First-principles data

Boltzmann equation in r²SCAN predicts that Ba2LaNbO6 [P21/c] (temperature: 600) has an average phonon linewidth-to-frequency ratio at 600 K from the Boltzmann transport equation with r2SCAN of 20.97 %. r2SCAN meta-GGA gives Tc<sub>3</sub>N (technetium nitride) [#194] a modulus of rigidity of 184 GPa and an elastic modulus (E) of 469 GPa.